Relaxed structures from a DFT study of interstitial O near the interface of SiO2 on the polar faces of GaN

They can include metastable forms and reference structures, such as a clean host or a free molecule. Learned potentials proposed many of the starting structures, and made any amorphous part.

A periodic cell (Ga79H6N75O74Si33, charge -2), relaxed in r2SCAN:
267
Lattice="11.4786 0 0 -0.4415 11.4701 0 0.483 -0.349 25.1699" pbc="T T T"
N 2.286 8.88 0.42
N 8.441 7.239 0.514
N 4.586 11.142 0.58
N 9.368 4.214 0.676
N 6.241 4.913 0.717
N 3.213 5.763 0.691
N 0.102 6.505 0.694
N 5.401 8.045 0.668
N 1.875 0.49 0.83
N 1.001 3.499 0.824
N 10.698 9.59 0.803
N 7.714 10.384 0.816
N 10.307 1.217 0.88
N 7.191 1.956 0.867
N 4.104 2.755 0.938
Ga 4.062 9.378 1.207
Ga 3.71 0.915 1.33
Ga 8.004 5.46 1.268
Ga 1.866 7.086 1.252
Ga 10.245 7.764 1.252
Ga 7.186 8.583 1.327
Ga 1.014 10.12 1.314
Ga 6.753 0.146 1.369
Ga 8.97 2.461 1.421
Ga 2.755 4.026 1.421
Ga 11.112 4.766 1.353
Ga 4.989 6.232 1.357
Ga 0.555 1.737 1.488
Ga 5.875 3.218 1.504
Ga 9.448 10.918 1.477
N 8.059 5.523 3.243
N 1.898 7.069 3.22
N 10.249 7.802 3.226
N 4.093 9.342 3.189
N 6.761 0.15 3.317
N 3.68 0.919 3.297
N 2.767 4.008 3.343
N 11.146 4.751 3.3
N 4.989 6.281 3.288
N 7.193 8.563 3.26
N 1.02 10.096 3.256
N 0.583 1.71 3.396
N 8.957 2.468 3.36
N 5.873 3.224 3.406
N 9.422 10.874 3.388
Ga 1.912 0.405 3.949
Ga 3.221 5.799 3.942
Ga 0.121 6.552 3.9
Ga 8.508 7.287 3.941
Ga 5.418 8.074 3.913
Ga 2.349 8.839 3.911
Ga 10.742 9.567 3.941
Ga 4.549 11.106 3.937
Ga 10.29 1.198 4.015
Ga 7.197 1.936 3.993
Ga 4.09 2.709 3.98
Ga 1.004 3.504 3.991
Ga 9.376 4.267 3.961
Ga 6.316 5.025 3.984
Ga 7.645 10.34 3.961
N 2.362 8.843 5.848
N 1.9 0.403 5.882
N 10.297 1.187 5.944
N 7.196 1.956 5.912
N 4.098 2.72 5.909
N 1.014 3.491 5.912
N 9.383 4.269 5.899
N 6.317 5.027 5.92
N 3.249 5.789 5.875
N 0.139 6.552 5.854
N 8.517 7.297 5.891
N 5.446 8.068 5.861
N 10.759 9.578 5.875
N 7.664 10.334 5.895
N 4.567 11.111 5.877
Ga 6.792 0.156 6.522
Ga 3.665 0.917 6.518
Ga 8.96 2.474 6.545
Ga 2.781 4.014 6.547
Ga 11.16 4.765 6.524
Ga 1.922 7.061 6.504
Ga 10.283 7.819 6.547
Ga 4.126 9.324 6.543
Ga 0.604 1.695 6.561
Ga 5.869 3.238 6.563
Ga 8.067 5.531 6.606
Ga 5.003 6.306 6.588
Ga 7.196 8.568 6.582
Ga 1.034 10.094 6.559
Ga 9.438 10.843 6.553
N 6.847 0.169 8.432
N 3.666 0.913 8.429
N 1.953 7.055 8.415
N 0.622 1.699 8.5
N 8.963 2.475 8.463
N 5.862 3.243 8.497
N 2.775 4.02 8.472
N 11.158 4.755 8.451
N 5.024 6.312 8.538
N 10.281 7.826 8.484
N 7.207 8.572 8.535
N 4.148 9.32 8.468
N 1.049 10.091 8.497
N 9.481 10.835 8.485
N 8.058 5.524 8.559
Ga 0.184 6.558 9.012
Ga 4.609 11.14 9.01
Ga 10.292 1.184 9.053
Ga 7.196 1.962 9.124
Ga 4.072 2.696 9.1
Ga 1.018 3.515 9.124
Ga 9.402 4.238 9.149
Ga 1.945 0.386 9.185
Ga 3.251 5.789 9.174
Ga 8.531 7.31 9.217
Ga 2.377 8.817 9.162
Ga 10.805 9.572 9.247
Ga 7.714 10.358 9.155
Ga 6.279 5.003 9.258
Ga 5.449 8.089 9.274
N 0.241 6.55 10.875
N 4.722 11.198 10.852
N 10.287 1.198 10.957
N 4.004 2.669 10.979
N 7.195 1.993 11.056
N 0.957 3.522 11.116
N 9.397 4.218 11.082
N 3.277 5.751 11.082
N 2.426 8.776 11.055
N 7.813 10.373 11.08
N 1.909 0.426 11.152
N 8.544 7.289 11.194
N 10.878 9.518 11.227
N 6.239 4.968 11.256
N 5.469 8.128 11.279
Ga 0.561 1.682 11.429
Ga 6.86 0.167 11.603
Ga 11.14 4.883 11.609
Ga 10.402 7.685 11.65
Ga 8.962 2.424 11.714
Ga 5.737 3.096 11.726
Ga 4.112 9.552 11.683
Ga 9.598 10.871 11.739
Ga 3.829 0.835 11.803
Ga 2.787 3.979 11.768
Ga 8.045 5.464 11.774
Ga 1.951 7.027 11.758
Ga 7.277 8.656 11.884
Ga 4.938 6.32 11.957
Ga 1.343 10.088 12.09
O 3.157 10.717 12.819
O 10.699 5.979 13.112
O 4.994 2.102 13.219
H 2.685 3.931 13.293
H 1.779 6.837 13.261
O 6.138 11.272 13.331
O 10.642 -0.001 13.38
O 8.881 1.982 13.472
O 8.207 5.299 13.566
O 7.442 8.992 13.682
O 4.807 6.318 13.802
O 1.119 9.453 13.818
Si 9.642 0.847 14.34
Si 9.629 5.553 14.26
Si 6.916 10.361 14.392
Si 4.967 2.385 14.815
O 3.202 8.069 14.918
O 6.087 3.566 14.985
Si 2.177 9.336 15.023
O 8.165 11.24 15.012
O 10.096 4.233 15.057
Si 3.928 6.641 15.117
O 3.513 2.911 15.313
O 2.784 5.475 15.329
O 9.604 6.812 15.294
O 3.113 10.614 15.408
O 10.51 1.631 15.488
O 5.801 10.087 15.557
O 5.308 1.095 15.721
O 0.962 3.444 15.689
Si 2.474 3.994 15.903
Si 10.869 3.14 15.952
Si 4.543 10.997 16.029
O 7.383 5.755 16.095
Si 6.798 4.23 16.259
O 1.311 9.084 16.38
Si 8.501 6.901 16.453
O 4.787 6.696 16.554
O 8.085 8.464 16.674
O 7.915 3.201 16.804
O 10.362 9.871 17.01
O 5.655 4.373 17.408
O 10.382 3.277 17.523
O 2.628 4.08 17.498
Si 8.853 9.601 17.549
Si 0.367 9.485 17.579
O 4.394 10.764 17.625
O 7.923 10.908 17.799
Si 5.278 5.882 17.886
O 9.119 6.455 17.89
Si 8.863 3.14 18.119
O 0.96 10.747 18.453
O 0.306 8.186 18.569
O 6.608 6.386 18.738
O 8.631 1.768 18.937
Si 2.732 4.835 18.897
O 4.06 5.771 18.947
Si 4.903 -0.176 19.127
Si 7.978 0.301 19.132
O 8.404 4.332 19.138
Si 8.155 5.939 19.088
O 9.138 9.081 19.067
O 1.449 5.787 19.162
O 3.946 1.127 19.3
O 6.401 0.367 19.392
Si 0.972 7.238 19.689
Si 1.182 -0.202 19.98
O 2.828 3.625 19.951
O 4.029 10.032 20.084
O 1.598 1.343 20.262
Si 3.066 2.071 20.284
O 2.287 7.977 20.282
O 10.667 11.015 20.324
Si 9.398 10.019 20.364
O 8.634 6.575 20.495
O 8.144 11.031 20.458
O 11.294 6.949 20.811
Si 2.849 9.341 20.956
O 1.625 10.398 21.015
Si 9.811 7.288 21.348
O 9.601 8.89 21.491
O 3.897 2.183 21.668
O 5.331 0.048 22.322
O 3.225 8.943 22.492
Si 4.807 1.485 22.788
O 9.662 6.726 22.882
O 5.736 8.975 23.376
O 6.026 2.255 23.539
O 4.907 4.487 23.478
O 11.068 4.576 23.516
O 2.318 5.079 23.53
O 1.09 7.672 23.511
O 9.768 2.237 23.594
O 8.35 4.403 23.596
O 6.971 6.58 23.649
O 1.115 1.215 23.703
O 7.777 -0.228 23.777
O 4.279 6.927 23.778
Si 2.257 8.724 23.79
O 8.321 8.66 23.795
Ga 5.59 10.713 23.766
O 9.902 10.676 23.788
O 3.689 1.039 23.943
Ga 6.591 4.019 23.947
Ga 0.739 5.913 23.905
O 1.605 10.223 23.856
Si 9.781 3.777 24.024
Si 8.516 7.078 23.958
Ga 10.852 0.912 24.086
Si 3.769 5.404 24.068
Si 5.731 7.581 24.072
Si 2.294 0.298 24.246
Si 8.439 10.193 24.22
H 7.65 1.572 25.011
H 1.49 3.098 24.971
H 11.13 9.355 24.957
H 4.667 2.432 25.094

A periodic cell (Ga79H6N75O74Si33, charge -2), relaxed in r2SCAN:
267
Lattice="11.4786 0 0 -0.4415 11.4701 0 0.483 -0.349 25.1699" pbc="T T T"
N 2.299 8.86 0.415
N 8.455 7.215 0.501
N 4.594 11.125 0.588
N 9.377 4.192 0.679
N 6.25 4.89 0.727
N 3.225 5.743 0.693
N 0.113 6.488 0.696
N 5.412 8.022 0.669
N 1.883 0.471 0.831
N 1.008 3.478 0.827
N 10.704 9.572 0.808
N 7.716 10.367 0.825
N 10.31 1.199 0.888
N 7.197 1.933 0.88
N 4.113 2.731 0.947
Ga 4.072 9.357 1.209
Ga 3.716 0.892 1.343
Ga 8.014 5.441 1.269
Ga 1.878 7.069 1.253
Ga 10.251 7.744 1.251
Ga 7.196 8.561 1.328
Ga 1.023 10.097 1.312
Ga 6.757 0.125 1.389
Ga 8.973 2.441 1.435
Ga 2.763 4.004 1.42
Ga 11.119 4.747 1.355
Ga 4.999 6.212 1.364
Ga 0.56 1.714 1.492
Ga 5.883 3.194 1.519
Ga 9.449 10.899 1.486
N 8.059 5.495 3.247
N 1.897 7.045 3.221
N 10.245 7.776 3.226
N 4.095 9.319 3.194
N 6.756 0.125 3.337
N 3.681 0.891 3.308
N 2.769 3.98 3.343
N 11.141 4.724 3.301
N 4.992 6.258 3.296
N 7.191 8.543 3.271
N 1.018 10.069 3.261
N 0.58 1.681 3.4
N 8.95 2.44 3.374
N 5.876 3.192 3.423
N 9.412 10.851 3.397
Ga 3.22 5.771 3.939
Ga 0.118 6.524 3.898
Ga 8.504 7.26 3.943
Ga 5.415 8.052 3.927
Ga 2.353 8.813 3.914
Ga 10.731 9.543 3.941
Ga 1.911 0.379 3.957
Ga 10.285 1.171 4.026
Ga 7.195 1.902 4.029
Ga 4.089 2.681 3.993
Ga 1.002 3.478 3.988
Ga 9.373 4.236 3.974
Ga 6.317 4.996 3.99
Ga 7.637 10.32 3.99
Ga 4.547 11.079 3.956
N 1.896 0.371 5.89
N 4.092 2.687 5.921
N 1.005 3.463 5.903
N 9.37 4.227 5.913
N 6.31 4.992 5.924
N 3.241 5.756 5.869
N 0.126 6.517 5.852
N 8.501 7.264 5.893
N 5.433 8.047 5.885
N 2.365 8.811 5.854
N 10.727 9.55 5.875
N 7.641 10.321 5.935
N 4.555 11.08 5.899
N 10.285 1.155 5.952
N 7.186 1.906 5.956
Ga 3.662 0.886 6.541
Ga 2.767 3.983 6.548
Ga 11.15 4.724 6.532
Ga 1.912 7.024 6.493
Ga 10.268 7.782 6.539
Ga 1.013 10.051 6.53
Ga 6.751 0.12 6.602
Ga 0.591 1.67 6.559
Ga 8.956 2.431 6.586
Ga 5.863 3.204 6.582
Ga 8.058 5.494 6.614
Ga 4.992 6.267 6.581
Ga 7.192 8.542 6.591
Ga 4.118 9.31 6.58
Ga 9.42 10.826 6.584
N 1.935 7.012 8.402
N 6.753 0.122 8.544
N 3.654 0.891 8.454
N 0.616 1.671 8.478
N 8.958 2.414 8.51
N 5.859 3.205 8.515
N 2.754 3.995 8.461
N 11.141 4.705 8.454
N 5.011 6.267 8.527
N 10.254 7.775 8.475
N 7.206 8.549 8.544
N 4.135 9.313 8.537
N 1.005 10.017 8.453
N 9.445 10.823 8.527
N 8.042 5.483 8.567
Ga 0.165 6.505 8.996
Ga 1.899 0.332 9.121
Ga 10.341 1.168 9.147
Ga 4.048 2.695 9.104
Ga 2.339 8.767 9.117
Ga 7.185 1.926 9.175
Ga 1.012 3.463 9.172
Ga 9.389 4.194 9.165
Ga 3.231 5.749 9.181
Ga 8.511 7.265 9.22
Ga 5.461 8.024 9.232
Ga 10.752 9.521 9.206
Ga 7.677 10.34 9.209
Ga 4.515 11.144 9.191
Ga 6.266 4.964 9.268
N 0.222 6.516 10.856
N 1.883 0.213 10.989
N 10.397 1.187 11.046
N 3.998 2.718 10.967
N 2.386 8.737 11.044
N 7.176 1.933 11.106
N 0.953 3.495 11.112
N 9.372 4.177 11.103
N 3.254 5.75 11.07
N 7.733 10.374 11.139
N 8.502 7.248 11.195
N 5.487 8.056 11.245
N 10.771 9.434 11.206
N 4.472 11.181 11.161
N 6.225 4.937 11.267
Ga 4.11 9.357 11.484
Ga 11.142 4.821 11.584
Ga 6.746 0.157 11.739
Ga 8.992 2.358 11.734
Ga 5.723 3.074 11.738
Ga 10.351 7.577 11.659
Ga 9.557 10.878 11.746
Ga 0.742 1.602 11.791
Ga 8.023 5.419 11.792
Ga 1.922 6.955 11.759
Ga 1.09 9.989 11.811
Ga 3.477 1.078 11.901
Ga 2.722 3.909 11.883
Ga 7.272 8.626 11.915
Ga 4.898 6.249 11.961
O 2.133 1.797 13.011
O 10.67 6.002 13.07
O 5.044 2.123 13.244
H 2.883 4.348 13.334
H 1.716 6.92 13.272
O 10.685 -0.106 13.397
O 8.911 1.89 13.489
O 6.136 11.221 13.466
O 8.204 5.316 13.59
O 1.512 9.71 13.567
O 7.44 8.936 13.723
O 4.784 6.413 13.802
Si 9.642 5.548 14.253
Si 9.722 0.789 14.353
Si 6.992 10.313 14.472
Si 5.018 2.463 14.823
O 6.112 3.677 14.946
Si 2.348 9.513 14.906
O 10.14 4.206 14.988
O 3.17 8.116 14.987
O 3.452 10.706 14.992
O 8.269 11.172 15.041
Si 3.927 6.693 15.141
O 9.671 6.793 15.305
O 3.587 2.974 15.373
O 2.799 5.527 15.394
O 10.58 1.614 15.478
O 0.995 3.481 15.709
O 5.956 10.132 15.729
O 5.45 1.202 15.752
Si 10.91 3.137 15.924
Si 2.505 4.022 15.929
Si 4.675 11.097 15.976
O 7.408 5.838 16.096
Si 6.814 4.314 16.234
O 1.433 9.581 16.238
Si 8.561 6.942 16.453
O 4.814 6.771 16.555
O 8.188 8.515 16.656
O 7.929 3.277 16.763
O 10.442 9.952 16.901
O 5.671 4.438 17.386
O 10.386 3.295 17.485
O 2.633 4.093 17.532
Si 0.455 9.639 17.484
Si 8.961 9.674 17.498
O 4.195 10.854 17.511
O 8.008 10.958 17.745
Si 5.289 5.939 17.88
O 9.149 6.502 17.901
Si 8.866 3.187 18.082
O 0.488 8.219 18.3
O 0.92 10.828 18.513
O 6.619 6.437 18.73
O 8.593 1.817 18.892
Si 2.742 4.884 18.908
O 4.067 5.829 18.935
Si 4.844 -0.124 19.028
Si 7.971 0.334 19.048
O 9.314 9.193 19.021
O 8.418 4.373 19.115
Si 8.161 5.979 19.077
O 6.379 0.342 19.211
O 1.455 5.84 19.16
O 3.949 1.21 19.278
Si 0.983 7.332 19.564
Si 1.172 -0.118 20.041
O 2.857 3.701 19.995
O 3.996 10.1 20.016
O 2.263 8.073 20.217
O 1.613 1.422 20.296
Si 3.087 2.137 20.295
Si 9.405 10.109 20.358
O 8.112 11.075 20.388
O 10.664 11.12 20.437
O 8.61 6.628 20.483
O 11.243 7.145 20.643
Si 2.846 9.404 20.93
O 1.638 10.476 21.051
Si 9.788 7.377 21.302
O 9.507 8.964 21.483
O 3.937 2.204 21.67
O 5.346 0.043 22.323
O 3.235 8.948 22.45
Si 4.824 1.48 22.791
O 9.685 6.768 22.83
O 5.732 8.966 23.387
O 4.928 4.481 23.48
O 11.066 4.587 23.517
O 2.332 5.052 23.537
O 1.125 7.648 23.486
O 6.043 2.243 23.552
O 9.784 2.231 23.59
O 8.366 4.41 23.603
O 6.983 6.57 23.636
O 1.119 1.191 23.709
O 7.789 -0.242 23.777
O 4.283 6.917 23.776
O 8.32 8.643 23.812
Si 2.286 8.707 23.766
Ga 5.6 10.706 23.772
O 9.91 10.659 23.804
O 3.695 1.033 23.936
Ga 0.761 5.9 23.913
Si 8.536 7.06 23.935
O 1.629 10.203 23.857
Si 9.793 3.769 24.029
Ga 6.607 4.008 23.956
Ga 10.855 0.898 24.094
Si 3.782 5.389 24.071
Si 5.742 7.566 24.071
Si 2.306 0.28 24.246
Si 8.444 10.177 24.229
H 7.652 1.548 25.024
H 1.497 3.074 24.974
H 11.132 9.342 24.962
H 4.683 2.404 25.103

A periodic cell (Ga79H6N75O74Si33, charge +2), relaxed in r2SCAN:
267
Lattice="11.4786 0 0 -0.4415 11.4701 0 0.483 -0.349 25.1699" pbc="T T T"
N 2.356 8.91 0.44
N 8.513 7.269 0.529
N 4.658 11.186 0.609
N 9.442 4.25 0.718
N 3.277 5.802 0.74
N 0.172 6.544 0.745
N 5.466 8.084 0.701
N 6.306 4.952 0.75
N 10.776 9.634 0.841
N 1.957 0.529 0.853
N 10.38 1.252 0.918
N 7.264 1.996 0.896
N 1.074 3.541 0.867
N 7.788 10.422 0.853
N 4.177 2.796 0.972
Ga 4.13 9.421 1.211
Ga 3.789 0.956 1.345
Ga 8.073 5.497 1.272
Ga 1.937 7.132 1.269
Ga 10.314 7.806 1.261
Ga 7.258 8.618 1.33
Ga 1.097 10.158 1.321
Ga 6.826 0.184 1.377
Ga 9.045 2.499 1.438
Ga 11.182 4.806 1.378
Ga 5.059 6.271 1.375
Ga 0.631 1.773 1.498
Ga 5.95 3.259 1.522
Ga 2.828 4.068 1.451
Ga 9.52 10.957 1.5
N 4.168 9.398 3.228
N 6.836 0.203 3.349
N 3.758 0.975 3.337
N 11.224 4.807 3.348
N 8.14 5.576 3.274
N 5.064 6.336 3.327
N 1.974 7.13 3.263
N 10.329 7.859 3.267
N 7.27 8.615 3.29
N 1.1 10.152 3.297
N 0.662 1.764 3.429
N 9.034 2.521 3.399
N 5.955 3.273 3.443
N 2.845 4.064 3.393
N 9.498 10.926 3.433
Ga 0.202 6.609 3.906
Ga 8.586 7.341 3.941
Ga 5.496 8.131 3.914
Ga 2.43 8.894 3.927
Ga 4.628 11.162 3.943
Ga 1.992 0.464 3.953
Ga 10.368 1.255 4.018
Ga 7.277 1.982 4.006
Ga 4.173 2.766 3.987
Ga 1.077 3.558 4.003
Ga 9.453 4.32 3.973
Ga 6.398 5.08 3.979
Ga 3.294 5.864 3.952
Ga 10.821 9.623 3.952
Ga 7.715 10.394 3.966
N 1.988 0.48 5.926
N 4.189 2.793 5.947
N 9.469 4.331 5.944
N 6.406 5.095 5.942
N 3.321 5.874 5.92
N 0.23 6.622 5.903
N 8.604 7.364 5.923
N 5.53 8.137 5.901
N 2.449 8.91 5.911
N 10.841 9.652 5.929
N 7.731 10.405 5.934
N 4.646 11.179 5.92
N 10.381 1.258 5.979
N 7.282 2.007 5.955
N 1.09 3.559 5.955
Ga 6.86 0.22 6.55
Ga 3.759 0.994 6.511
Ga 5.971 3.308 6.547
Ga 2.863 4.091 6.519
Ga 11.241 4.842 6.532
Ga 1.997 7.136 6.537
Ga 10.368 7.878 6.537
Ga 4.221 9.398 6.546
Ga 1.125 10.172 6.543
Ga 9.5 10.923 6.535
Ga 0.68 1.766 6.554
Ga 9.042 2.537 6.556
Ga 8.154 5.598 6.601
Ga 5.091 6.366 6.566
Ga 7.286 8.633 6.574
N 6.884 0.232 8.512
N 3.767 1.02 8.469
N 9.045 2.534 8.51
N 5.984 3.326 8.512
N 2.86 4.121 8.467
N 11.249 4.857 8.499
N 2.028 7.16 8.536
N 10.377 7.901 8.519
N 4.258 9.406 8.53
N 9.523 10.932 8.504
N 0.705 1.781 8.555
N 8.16 5.6 8.588
N 5.114 6.37 8.553
N 7.307 8.64 8.563
N 1.155 10.194 8.552
Ga 4.188 2.836 9.029
Ga 2.048 0.51 9.123
Ga 10.372 1.261 9.072
Ga 7.278 2.025 9.143
Ga 1.115 3.615 9.099
Ga 3.359 5.856 9.143
Ga 0.239 6.637 9.069
Ga 2.508 8.944 9.134
Ga 10.85 9.68 9.12
Ga 4.662 11.229 9.068
Ga 9.495 4.303 9.152
Ga 6.394 5.081 9.246
Ga 8.628 7.376 9.206
Ga 5.565 8.126 9.235
Ga 7.763 10.43 9.17
N 4.13 2.895 10.917
N 10.413 1.27 11.025
N 0.299 6.677 11.044
N 4.63 11.297 10.988
N 7.246 2.017 11.12
N 1.086 3.624 11.091
N 9.509 4.261 11.087
N 3.355 5.877 11.127
N 10.913 9.684 11.104
N 7.817 10.443 11.133
N 8.683 7.363 11.224
N 2.588 8.98 11.224
N 2.071 0.538 11.287
N 6.358 5.062 11.283
N 5.596 8.128 11.258
Ga 0.675 1.821 11.404
Ga 2.067 7.167 11.46
Ga 10.463 7.903 11.647
Ga 6.858 0.217 11.723
Ga 3.894 1.168 11.68
Ga 9.035 2.49 11.741
Ga 5.858 3.215 11.708
Ga 11.236 4.891 11.707
Ga 4.433 9.565 11.714
Ga 1.178 10.189 11.717
Ga 9.581 10.98 11.71
Ga 2.866 4.092 11.781
Ga 8.187 5.523 11.789
Ga 7.383 8.668 11.892
Ga 5.057 6.359 12.001
O 4.949 1.95 13.14
O 5.795 10.646 13.175
H 2.86 3.954 13.292
O 8.861 1.743 13.389
O 11.085 5.538 13.393
O 8.42 5.189 13.527
O 10.055 11.109 13.502
O 7.475 8.765 13.721
O 1.102 9.514 13.653
O 4.713 6.31 13.806
O 11.282 8.858 13.855
H 10.703 9.703 13.94
Si 9.8 5.314 14.349
Si 9.513 0.647 14.373
Si 6.77 10.055 14.395
Si 4.901 2.255 14.762
O 2.821 7.763 14.811
O 3.241 10.386 14.839
O 6.023 3.432 14.884
O 7.856 11.161 14.88
Si 2.164 9.2 15.024
Si 3.783 6.439 15.122
O 9.963 3.954 15.185
O 3.423 2.688 15.256
O 2.706 5.216 15.257
O 9.693 6.599 15.345
O 10.388 1.37 15.526
O 5.294 0.904 15.555
O 5.703 9.848 15.606
O 0.872 3.162 15.724
Si 2.377 3.756 15.912
Si 4.453 10.844 15.894
Si 10.774 2.873 16.048
O 7.328 5.646 15.974
Si 6.727 4.136 16.18
O 1.303 9.378 16.315
Si 8.493 6.724 16.418
O 4.596 6.619 16.541
O 8.092 8.3 16.596
O 7.803 3.096 16.767
O 10.316 9.747 16.833
O 5.517 4.291 17.249
O 3.913 10.676 17.393
O 2.572 3.898 17.48
Si 8.839 9.459 17.47
O 10.258 2.996 17.596
Si 0.275 9.464 17.56
O 7.883 10.749 17.648
Si 5.15 5.755 17.856
O 9.018 6.274 17.878
Si 8.699 2.972 18.126
O 0.361 8.049 18.334
O 0.733 10.694 18.515
O 6.498 6.241 18.666
O 8.358 1.594 18.874
Si 2.607 4.681 18.884
O 3.95 5.6 18.918
Si 4.185 11.17 18.936
O 6.19 0.055 19.021
Si 7.784 0.092 18.968
O 9.23 9.024 18.98
O 8.261 4.176 19.131
O 1.322 5.648 19.057
Si 8.036 5.789 19.079
O 3.812 1.077 19.184
Si 0.881 7.12 19.568
O 3.751 9.964 19.935
O 2.644 3.491 19.951
Si 0.563 11.157 20.084
O 2.2 7.804 20.205
Si 3 1.959 20.293
Si 9.257 9.955 20.325
O 7.902 10.83 20.307
O 1.574 1.164 20.412
O 10.465 11.028 20.404
O 8.508 6.465 20.463
O 11.149 6.943 20.64
Si 2.686 9.188 20.896
O 1.365 10.12 21.019
Si 9.693 7.224 21.28
O 9.408 8.814 21.436
O 3.958 2.129 21.583
O 5.363 0.045 22.323
O 3.199 8.842 22.397
Si 4.867 1.505 22.757
O 9.642 6.708 22.832
O 5.741 9.008 23.413
O 6.101 2.281 23.48
O 4.946 4.492 23.536
O 9.83 2.264 23.646
O 11.117 4.627 23.555
O 2.365 5.113 23.583
O 1.094 7.723 23.573
O 1.18 1.237 23.741
O 8.406 4.436 23.655
O 7.007 6.604 23.678
O 7.849 -0.206 23.802
O 4.323 6.953 23.821
Si 2.317 8.733 23.774
O 8.369 8.676 23.843
O 1.774 10.27 23.849
O 9.977 10.688 23.823
Ga 5.66 10.754 23.767
Ga 6.645 4.033 23.948
Ga 0.793 5.952 23.944
O 3.759 1.131 23.95
Si 8.559 7.088 23.962
Ga 10.918 0.932 24.105
Si 9.843 3.808 24.058
Si 3.819 5.431 24.109
Si 5.776 7.611 24.098
Si 8.509 10.213 24.246
Si 2.389 0.346 24.26
H 7.732 1.616 25.039
H 1.568 3.15 25.012
H 11.2 9.396 24.992
H 4.716 2.473 25.124
